Simulation summary

When Li₄AgBr₅ (lithium silver bromide) (I4/mmm, #139) (at a pressure of 0.5 GPa) is calculated with DFT (PBE), the dilatation ΔV/V is -1.687 %. When B2 ClCs is calculated with PBE+D3(BJ), the average high-frequency dielectric constant is 2.741, the orientationally averaged refractive index in the long-wavelength limit is 1.656 and the optical anisotropy Δn (ne − no) is 0.000. In the lab, it shows an electronic permittivity of 2.62 (square of refractive index) and a refractive index of 1.6418 (at 589 nm). We ran rSCAN on ordered Sn₀.₂₅Ge₀.₆₂₅Si₀.₁₂₅ (P3m1, #156) and found that its N(E) within ~0.2 eV of EF is 0.075 states/eV per atom. We ran DFT (PBE) on Te (Pm3̄m, #221) (-3.6% biaxial strain parallel to (001)) and found that its ρ_calc is 6.725 g cm⁻³, its mean distance to the closest neighbouring atom is 3.084 Å, its distance from tellurium to the closest atom in its first coordination shell is 3.084 Å, its distance from tellurium to the furthest atom in its first coordination sphere is 3.313 Å and its ε⊥ (normal to the (001) plane) is 3.557 %. Measurements on unstrained Te (hexagonal-rhombohedral, P3121) find a density of 6.24 g/cm³ (293 K). When MnFePdNi₅ intermetallic (P4/mmm, #123) (+1.6% biaxial strain parallel to (100)) is calculated with DFT (PBE), the N(E) within ~0.2 eV of EF is 0.671 states/eV per atom, the spin polarisation near the Fermi level is -40.40 % and the largest local spin magnetic moment μ_spin is 3.471 Bohr magnetons. We ran SCAN on HfZrN2 (P4/nmm) (+2% biaxial strain in the (001) plane) and found that its N(E) within ~0.2 eV of EF is 0.307 states/eV per atom. When CoAl₃ intermetallic (P4/mmm, #123) is calculated with EAM (force field), the softest optical mode frequency at q = 0 (negative if unstable) is 148.5 cm-1. We ran rSCAN on AsBiGa₂ (P4̄m2, #115) (keeping the In₂AsBi lattice) and found that its N(E) within ~0.2 eV of EF is 0.456 states/eV per atom and its average vF is 8.628 10⁵ m/s. We ran revTPSS on ordered Ga₀.₅Al₀.₅As (Pmn2₁, #31) and found that its computed energy band gap is 1.40 eV. When Mg4PbP2As2 (P4/mmm) is calculated with DFT (PBEsol), the N(E) within ~0.2 eV of EF is 0.626 states/eV per atom. When Mn3Al (Fm-3m) is calculated with SevenNet-0 (machine-learned potential) (remark: not the ground state), the volume is 11.7 A^3/atom. We ran DFT (r2SCAN) on SrMnSbF (P4/nmm) (+1.5% biaxial strain in the (001) plane) and found that its volume is 22.5 A^3/atom. When Li₂NbO₇SrTa (I4mm, #107) (-3% uniaxial deformation along [001], cell otherwise fixed) is calculated with MACE-MPA-0 (machine-learned potential), the strain energy is 3.967 meV per atom and the uniaxial stress (tension positive) is -3.419 GPa. We ran DFT (PBEsol) on TaCr₃Si₄ (tantalum chromium silicide) (R3, #146) and found that its N(E) within ~0.2 eV of EF is 0.875 states/eV per atom. When cassiterite (O₂Sn) (at a pressure of 6 GPa) is calculated with DFT (PBE), the enthalpy relative to the P6222 phase is -734.9 meV per atom. We ran DFT (PBEsol) on L12 Fe₃Pd and found that its magnetic moment is 2.11 μB per atom. When ordered In₀.₆Al₀.₄As (R3m, #160) (+2% biaxial strain parallel to (0001)) is calculated with PET-OMAD-S+D3(BJ) (machine-learned potential), the strain energy is 7.941 meV per atom and the average in-plane stress (tensile positive) is 2.414 GPa. When CoNi2Cu (C2/m) (-1% biaxial strain in the (001) plane) is calculated with DFT (PBEsol), the volume is 10.5 A^3/atom. We ran DFT (r2SCAN) on CaTiO₃ (calcium titanium oxide) (P4mm, #99) and found that its softest optical mode frequency at q = 0 (negative if unstable) is 142.9 cm-1, its average high-frequency dielectric constant is 4.957, its orientationally averaged refractive index in the long-wavelength limit is 2.226 and its optical anisotropy Δn (ne − no) is -0.111. Experimentally, CaTiO3 (perovskite, Pnma) has an electronic permittivity of 6.3 and a refractive index of 2.34 (mean index). Experimentally, CaTiO3 (perovskite, orthorhombic, Pnma) has a size of the birefringence of 0.002 (single crystal, at 589 nm). When dolomite-type C₂CdMgO₆ (R3̄, #148) (strained +3.6% in shear between [11̄00] and [0001]) is calculated with GLLB-SC (remark: doubtful), the orientationally averaged effective hole mass (harmonic average) is 3.675 m0. We ran DFT (PBEsol) on orthorhombic La₂O₇Ti₂ (Cmc2₁, #36) (uniaxially strained by -3.6% along [010]) and found that its lattice constant a is 3.926 Å, its lattice parameter b is 24.52 Å, its length of lattice vector c is 5.567 Å, its ρ_calc is 6.018 g cm⁻³, its mean distance to the closest neighbouring atom is 1.965 Å and its distance from oxygen to the closest atom in its first coordination shell is 1.777 Å. In experiments on unstrained La2O7Ti2 (monoclinic layered perovskite, P21), the density is 5.78 g/cm³ (theoretical density from unit cell). When Mo₃Se₂Te₆W (P3m1, #156) (+2.4% equibiaxial strain in (0001), other strain components zero) is calculated with rVV10, the strain energy is 13.69 meV per atom and the average in-plane stress (tensile positive) is 3.431 GPa. When Sr₃ZnVO₆ (strontium zinc vanadium oxide) (Cc, #9) is calculated with DFT (r2SCAN), the magnetic moment is 0.09 μB per atom. We ran DFT (r2SCAN) on Ni₃Al₂ intermetallic (P4/mmm, #123) (+2.25% biaxial strain parallel to (001)) and found that its N(E) within ~0.2 eV of EF is 0.653 states/eV per atom and its spin polarisation near the Fermi level is -30.21 %.